Task: estimate the DFT (PBEsol) result for tetragonal Y4Se3OF4 (space group I4mm) (remark: doubtful: the cell and its end members may not have kept one structure).
Answer: energy of mixing from YOF and YSeF in the P4/nmm structure 115.2 meV/atom

Q: What does DFT (r2SCAN) give for tetragonal Y4SeO3F4 (space group I4mm) (remark: doubtful: the cell and its end members may not have kept one structure)?
A: The energy of mixing from YOF and YSeF in the P4/nmm structure is 234.5 meV/atom.